DFT results

Al2P2SeS5 (Cm, No. 8) was studied in MN15 (remark: doubtful: it includes the strain energy of another functional's geometry), where its energy of mixing from AlPSe3 and AlPS3 in the C2/m structure equals 20.29 meV/atom.